DFT results

phi-AgIn2 (space group I4/mcm), +1.5% uniaxial strain along [110], other dimensions held by HSE06 => density of states within about 0.2 eV of the Fermi level 0.329 states/eV per atom, energy relative to the unstrained cell 0.838 meV/atom, uniaxial stress, positive in tension 0.789 GPa
monoclinic HgPb₂S₂Br₂ (space group No. 12) by LDA (remark: doubtful: it relaxed to a cell whose proportions differ from the given one's by over 8%; without LO-TO splitting) => highest zone-center phonon frequency 354 cm⁻¹
tetragonal PdMn (space group No. 123), at 6 GPa by PBEsol+SOC (remark: not the ground state; doubtful: the average over energy may be far from the value at the Fermi level itself, and can even change the other way) => density of states within about 0.2 eV of the Fermi level 0.518 states/eV per atom
orthorhombic In₃B₂SbAs₄ (space group No. 44), -3.6% uniaxial strain along [100], other dimensions held by PBEsol (remark: doubtful) => energy relative to the unstrained cell 9.939 meV/atom
MnRu2Co3 (space group C2/m) by PBEsol (remark: doubtful) => density 10.62 g/cm³, mean distance to the nearest neighbour 2.477 Å, lattice constant a 8.326 Å, lattice constant b 2.535 Å, lattice constant c 7.091 Å, β of the conventional cell 114.9 °
rhombohedral CaS₂C₂O₆F₆ (space group No. 148), +2.4% biaxial strain in the (0001) plane by PET-OMat-S+D3(BJ) (machine-learned potential) => volume 15.8 Å³ per atom
rhombohedral Hg₂CdMgSe₄ (space group No. 160) by PET-MAD-S 1.6+D3(BJ) (machine-learned potential) => shear modulus (Hill average) 13.80 GPa, Young's modulus (Hill average) 37.89 GPa, elastic constant C11 72.88 GPa, elastic constant C12 40.68 GPa, elastic constant C13 35.31 GPa, elastic constant C33 76.83 GPa
monoclinic Bi₂PbO₄ (space group No. 12) by r2SCAN+rVV10 (remark: doubtful: it relaxed to a cell whose proportions differ from the given one's by over 8%) => hole mass (harmonic mean over directions) 0.592 m_e
PtCo4 (space group I4/m) by TASK => density of states within about 0.2 eV of the Fermi level 0.953 states/eV per atom, spin polarisation near the Fermi level -76.93 %, largest spin moment on one atom 1.961 μB
cubic TiGe (space group No. 198) by PBEsol => volume 15.9 Å³ per atom
triclinic P₈TeSe₁₁ (space group No. 1) by LDA (remark: doubtful) => hole mass (harmonic mean over directions) 2.108 m_e
orthorhombic Ni₃Co₄Pt (space group No. 25), +2% biaxial strain in the (010) plane by HISS (remark: doubtful: the cells may be in different spin or electronic states, so their differences needn't come from the stated change) => density of states within about 0.2 eV of the Fermi level 0.270 states/eV per atom, spin polarisation near the Fermi level -25.96 %, largest spin moment on one atom 2.261 μB